* InB7N8 (Pmm2): r2SCAN+rVV10 calculated band gap 0.0 eV
* ZrHfPbBaO6 (Pmmm): GLLB-SC calculated band gap 6.0 eV
* MoWP2As2 (Cm), uniaxial [001] strain of +2%: TPSS calculated band gap 0.0 eV
* HfSnO4 (P-421m): HSEsol calculated band gap 4.3 eV